DFT results

At the r²SCAN level, Sr4Pt2Ag in Cm, No. 8 shows a resistivity times mean free path along worst axis of 74.9 ×10⁻¹⁶ Ω m².
According to r2SCAN+rVV10, Sr2CuAuSb2 in P-6m2, No. 187 has a shear modulus of 35.4 GPa, a Young's modulus of 87.7 GPa, a Poisson ratio of 0.24, a density of 7.01 g/cm³, a hydrostatic bulk modulus of 52.0 GPa and a universal anisotropy index of 0.42.
According to r2SCAN with spin–orbit coupling, HfS3 in P21/m has a valence spin splitting of 0.00 meV, a valence spin splitting coefficient α of 0.00 eV Å, a conduction spin splitting of 0.00 meV and a conduction spin splitting coefficient α of 0.00 eV Å.
According to r2SCAN with spin–orbit coupling, CaCdSnO4 in Imma, No. 74 has a valence spin splitting of 0.00 meV, a valence spin splitting coefficient α of 0.00 eV Å, a conduction spin splitting of 0.00 meV and a conduction spin splitting coefficient α of 0.00 eV Å.
According to r2SCAN+U, KNa2BaFeTi3Si4O18 in P1, No. 1 has an energy of formation of -2.98 eV per atom.
According to r²SCAN, Li2Y2PaS6 in C2/m has an energy above hull of 33 meV/atom, a cohesive energy of 5.26 eV/atom, a density of 4.05 g/cm³ and a formation energy with spin-orbit coupling of -2.033 eV/atom.
At the r²SCAN level, Y4SiCBi in Cmcm, No. 63 shows a colour CIELAB (L*) of 70, a colour CIELAB (a*) of -2, a colour CIELAB (b*) of 2 and a colour CIELAB (C*) of 2.
At the r2SCAN+rVV10 level, C12H16Cu3N16O2 in C2/m, No. 12 shows a mean Bader charge (Cu) of 0.91 e, a mean Bader charge (C) of 0.52 e, a mean Bader charge (O) of -1.14 e, a mean Bader charge (N) of -0.48 e and a mean Bader charge (H) of 0.06 e.
At the r²SCAN level, Zr3Al2 in P4/mbm, No. 127 shows a mean Bader basin volume (Zr) of 19.1 Å³ and a mean Bader basin volume (Al) of 22.8 Å³.
At the r²SCAN level, MgS in P42/mnm, No. 136 shows an electrons per atom (filled shells, S 3p) of 5.5 and a band centre from the valence band top (filled shells, S 3p) of -1.34 eV.
At the r2SCAN+U shifted to the HSE06 gap level, Ni(NO3)2 in R-3, No. 148 shows a refractive index at long wavelengths of 1.75, an electronic permittivity of 3.07, a refractive index at 589 nm of 1.78, a birefringence at long wavelengths of 0.057, a birefringence at 589 nm of 0.060 and a Abbe number of 33.
At the r²SCAN level, Ca3Ge3Si in C2/m, No. 12 shows a permittivity at 633 nm (ε1) of 6.4 and a permittivity at 633 nm (ε2) of 13.